formula; system; functional; remark; result
T-phase (P42/nmc) ZrO2 (101) film with 6 layers of metal ions and vacuum on both sides; bare slab with 1 Ca replacing Zr in the second cation layer and 1 oxygen vacancy per 45 Å² in-plane cell, indices in the 3.6 × 3.6 × 5.2 Å basis; one-shot HSE06 on r2SCAN+rVV10 orbitals and geometries; not checked against measurements; solution energy (taking up rock-salt CaO and giving off monoclinic ZrO2) -0.875 eV per Ca
T-phase (P42/nmc) Hf0.5Zr0.5O2 (101) film with 6 layers of metal ions and vacuum on both sides; indices on the 3.6×3.6×5.2 Å cell, Hf/Zr in alternate planes, no passivation, 1 Ca_Hf and 1 V_O per 45 Å² supercell, dopants in the top cation layer; one-shot HSE06 on r2SCAN+rVV10 orbitals and geometries; "not checked against measurements; the doped film is only metastable"; solution energy (taking up rock-salt CaO and giving off monoclinic HfO2) -1.674 eV per Ca